Simulation summary

crystal, system, functional, remark, isotropic ¹¹B hyperfine coupling a [MHz], axial ¹¹B hyperfine coupling b (A∥ = a + 2b) [MHz], quadrupole coupling eQVzz/h of ¹¹B [MHz], net spin on the atom (in its Voronoi cell) [electrons]
cubic BN, "complex of a boron vacancy and an oxygen dopant on a nitrogen site (VB–ON), charge +1, spin 3/2, about C3v symmetry, nucleus: B with 4 N at 1.53 to 1.57 Å, 1.53 Å from the atom with the most spin, mean of 3 alike", PBEsol on HSE06 geometries, a state with opposed spins is lower; not HSE06's ground state, -5.05, 0.87, 0.33, 0.001